{"compound": "MgFe2CoC", "space_group": "P4/mmm, tetragonal", "method": "DFT (r2SCAN)", "magnetic moment per atom [μB per atom]": 0.00}
{"compound": "alpha-Fe6Ga5", "method": "DFT (r2SCAN)", "magnetic moment per atom [μB per atom]": 1.35}
{"compound": "Ca2MgNpN4", "space_group": "I4/mmm, tetragonal", "method": "DFT (r2SCAN)", "magnetic moment per atom [μB per atom]": 0.00}
{"compound": "TiNb", "space_group": "Pmma", "method": "DFT (r2SCAN)", "magnetic moment per atom [μB per atom]": 0.00}
{"compound": "Li2CrCl4", "space_group": "C2/m, monoclinic", "method": "r2SCAN+U", "magnetic moment per atom [μB per atom]": 0.00}
{"compound": "Cs2InTiCl6", "space_group": "Immm", "method": "r2SCAN+U+rVV10", "magnetic moment per atom [μB per atom]": 0.00}
{"compound": "PbNiMo2O8", "space_group": "P-3m1, trigonal", "method": "r2SCAN+U", "magnetic moment per atom [μB per atom]": 0.17}
{"compound": "Tl2ReBr4Cl2", "space_group": "C2/m, monoclinic", "method": "r2SCAN+rVV10", "magnetic moment per atom [μB per atom]": 0.00}